{"formula": "Sc3BC3", "case": "(110) film, about 12 Å thick (on the ordered crystal's own axes), with Zr for the outermost Sc", "xc": "DFT-PBEsol", "mean nearest-neighbour (NN) spacing [Å]": 1.897, "thickness excluding van der Waals radii [Å]": 9.514, "substituent–host nearest-neighbor distance in the film [Å]": 2.171}
{"formula": "Mg3V2O8", "sg": "Cmce", "case": "Ag substituting for Mg (site 2 of 2), 1 in 6", "xc": "DFT (LDA)", "total magnetic moment per cell [μB]": 1, "highest spin moment of any atom [μB]": 0.400}
{"formula": "Pt3Pd3S11Cl", "sg": "P1", "case": "large pair separation", "xc": "PBE0", "calculated widest DOS gap near the Fermi level EF [eV]": 0.944, "calculated energy separation between the highest filled and lowest empty states [eV]": 0.421}
{"formula": "RuGa2", "sg": "Fddd", "case": "(001) surface, 10.8 Å film", "xc": "hybrid DFT (HSE06)", "remark": "doubtful: it includes the strain energy of another functional's geometry", "surface energy γ [J m⁻²]": 1.93}